Compound & Space group & Case & Functional & Remark & Result \\
\hline
Fe$_5$Ge (0001) & P$\bar{3}$m1 & top layer half a layer of Ge, then Fe & r²SCAN & - & outer atoms move out from slab middle (Ge) -0.16 Å \\
rhombohedral LaGaO$_3$ & - & interstitial H atom & HSE & - & transition level above valence band (+1/-1) 4.14 eV; transition level below conduction band (+1/-1) 1.33 eV \\
Y$_{0.754}$Sc$_{0.246}$N & Fm$\bar{3}$m & random mixed crystal & r²SCAN & - & mean nearest neighbour distances (Sc–N) 2.35 Å; mean nearest neighbour distances (Y–N) 2.42 Å \\
YZnPO & R$\bar{3}$m & missing Y atom & r²SCAN with HSE06 band edges & - & transition level above valence band (0/-1) 0.02 eV; transition level below conduction band (0/-1) 2.02 eV; transition level above valence band (-1/-2) 0.09 eV; transition level below conduction band (-1/-2) 1.95 eV; transition level above valence band (-2/-3) 0.21 eV; transition level below conduction band (-2/-3) 1.83 eV \\
Ba2ZrS4 & I4/mmm & Zr vacancy & HSE & The perfect crystal gains by a distortion that a defect or a carrier set off in another calculation, so it is probably unstable at 0 K, and these numbers are for the undistorted form & transition level above valence band (+2/0) 1.15 eV; transition level below conduction band (+2/0) 0.20 eV \\
C$_{10}$H$_{12}$Br$_{10}$S$_8$ (121) & P$\bar{1}$ & top layer H, then H and C$_3$H$_2$S$_4$Br$_4$ & r²SCAN+rVV10 & - & surface energy 0.14 J/m2 \\
Y$_2$Mo$_3$O$_{12}$ & P$\bar{4}$2$_1$m & N dopant on an O site, site 4e at 0.37 0.87 0.69 & r²SCAN with HSE06 band edges & - & unpaired electrons (charge +1) 2; unpaired electrons (charge 0) 1; unpaired electrons (charge -1) 0.00 \\
BiSbTe$_3$ & R3m & missing Bi atom & HSE & - & transition level above valence band (+1/-3) 0.13 eV; transition level below conduction band (+1/-3) 0.51 eV \\
Cu$_2$GaBS$_4$ & I$\bar{4}$ & missing Cu atom, site 2c at 0 0.5 0.25 & DD-RSH-CAM & - & transition level above valence band (0/-1) 0.82 eV; transition level below conduction band (0/-1) 2.71 eV \\
Cs$_3$Al$_2$Sb$_3$ & P2$_1$/m & interstitial H atom & r²SCAN+rVV10 with HSE06 band edges & - & transition level above valence band (+1/-1) 0.71 eV; transition level below conduction band (+1/-1) 0.55 eV \\
Ag$_2$GeTe$_3$ (010) & Cc & top layer Te, then GeTe, from the bulk band edges & HSE & - & electron affinity 4.78 eV \\
CuAuSe$_4$ (001) & P2$_1$/m & top layer Se, then Cu, from the bulk band edges & r²SCAN & - & electron affinity 4.87 eV \\
LiTaO3 & R3c & Mn migration by the interstitial mechanism, rhombohedral, charge +2, unpaired electrons: 5 & HSE & - & migration barrier (in all three dimensions) 2.50 eV \\
SrAuZn$_3$ (001) & I4mm & top layer Zn, then 2 Zn and, on the other side, top layer Sr, then Au & r²SCAN & - & mean surface energy 0.97 J/m²; mean tensile surface stress averaged over directions 0.5 N/m \\
ZrRu$_3$C & Pm$\bar{3}$m & neutral missing Ru atom, Ru-rich & r²SCAN & - & defect formation energy 1.32 eV \\
paracelsian-type SrGa$_2$Si$_2$O$_8$ & - & missing O atom, site 4e at 0.01 0.07 0.31 & HSE & further charges may be stable & transition level above valence band (+2/0) 2.74 eV; transition level below conduction band (+2/0) 3.23 eV \\
wakefieldite (YVO$_4$) & - & missing vanadium atom & r²SCAN with HSE06 band edges & further charges may be stable & transition level above valence band (+3/+2) 0.08 eV; transition level below conduction band (+3/+2) 4.41 eV; transition level above valence band (+2/+1) 1.76 eV; transition level below conduction band (+2/+1) 2.73 eV; transition level above valence band (+1/-1) 2.94 eV; transition level below conduction band (+1/-1) 1.55 eV \\
ferruccite (NaBF$_4$) & - & (001)-oriented surface, top layer F, then NaBF$_2$, from the bulk band edges & r²SCAN & - & electron affinity 0.78 eV \\
InGa7Sb8 & F-43m & (110) surface, ending in Ga4Sb4 over InGa3Sb4, from the bulk band edges & r²SCAN+rVV10 & - & ionization energy 4.66 eV \\
LuBiO$_3$ & C2/c & native O interstitial & HSE & - & transition level above valence band (+2/0) 0.85 eV; transition level below conduction band (+2/0) 3.25 eV; transition level above valence band (0/-2) 1.92 eV; transition level below conduction band (0/-2) 2.18 eV \\
perovskite BaHfS$_3$ & - & neutral missing S atom, site 4c at 0.5 0.25 0.56, S-rich & r²SCAN & - & unrelaxed formation energy 4.51 eV; change of net moment 0.0 μB \\
BiSb$_2$Te$_3$ & P$\bar{3}$m1 & - & r²SCAN+rVV10 & - & calculated band gap with spin-orbit coupling 0.00 eV \\
GaSb0.244As0.756 & F-43m & random alloy & HSE & - & calculated band gap 1.10 eV \\
Cu2MgSiSe2S2 & C2 & (30-1) surface, ending in CuSeS over MgSi & r²SCAN & - & outer atoms move out from slab middle (S) 0.31 Å; outer atoms move out from slab middle (Cu) -0.66 Å; outer atoms move out from slab middle (Se) 0.00 Å \\